Computed values

Crystal	Space group	Theory	Result
AsC₂Nb₄Sb	P6̄m2	r2SCAN meta-GGA	states at the Fermi level 0.46 per eV per atom
La₅Sn₄	C2/m	r2SCAN meta-GGA	net magnetic moment 0.04 μB per atom
CaCuGaGe₂	I4̄m2	r2SCAN meta-GGA	states at the Fermi level per eV per atom of its element (Ca 3d) 0.15; states at the Fermi level per eV per atom of its element (Cu 3d) 0.079; states at the Fermi level per eV per atom of its element (Ga 4s) 0.11; states at the Fermi level per eV per atom of its element (Ga 4p) 0.12; states at the Fermi level per eV per atom of its element (Ge 4s) 0.059; states at the Fermi level per eV per atom of its element (Ge 4p) 0.18
N₄OY₅	Immm	r2SCAN meta-GGA	absorption of a small sphere in water (400 to 700 nm) 4.0 μm²/μm³; absorption of a small sphere in water (700 to 1350 nm) 33 μm²/μm³
InPd₂Sn	Imma	r2SCAN meta-GGA	formation energy -0.47 eV per atom
NpO₃Sr	Imma	r2SCAN meta-GGA	hole mass (along a) 3.7 m_e; hole mass (along c) 3.8 m_e
CaGePt	P2₁/c	HSE06 hybrid DFT	computed band gap 0.00 eV
ordered SrMg₀.₅Zn₁.₅Sn₂	P4̄m2	r2SCAN meta-GGA	reflectance (450 nm) 59 %; reflectance (550 nm) 55 %; reflectance (633 nm) 49 %; reflectance (650 nm) 48 %
Al₃Ba₃Si₂	Cmcm	r2SCAN meta-GGA	formation energy -0.39 eV per atom
F₆MgNi₂	P3̄1m	HSE06 hybrid DFT	sizes of the largest moments within atomic spheres (Ni) 1.76 μB
ClI₇Nb₃	P3m1	r2SCAN+rVV10 shifted to the HSE06 gap	refractive index at 589 nm (across c) 3.20; refractive index at 589 nm (along c) 2.78
Ba₄Bi₂O	I4mm	r2SCAN+rVV10	bulk over shear modulus 1.70; longitudinal sound speed 3.11 km/s; transverse sound speed 1.79 km/s; mean sound speed 1.99 km/s; Debye temperature 177 K; minimum lattice thermal conductivity 0.33 W/(m K)